DFT results

## amorphous SiBCN with 8 at.% H (Si₂₈B₂₄N₅₄C₈H₁₀ model), one Ne atom, most favorable site in one cell, center to nearest glass atom 3.16 Å before insertion, shortest contact after insertion 3.17 Å for Ne–H
rev-vdW-DF2 on r2SCAN+rVV10 geometries results
remark: not checked against measurements; the glass is a bond-switching model
solution energy (from the free gas, negative if bound): -0.13 eV

## amorphous SiO₂ surface with an OH density of 4.1 nm⁻², reaction C5H13O2Si* + H2 → C5H14O2Si + H* at a full inhibitor layer of trimethoxy(propyl)silane (bound by Si(nPr)(OMe)3 + H* → SiC5H13O2* + CH4O; 2.8 per nm²), 1.45 nm² supercell
r2SCAN+rVV10 results
remark: one patch of a glass that a learned potential made; the slab has a lower form
Bader charge of the reacting O atom at the transition state: -1.56 e
Bader charge of the reacting Si atom at the transition state: 3.16 e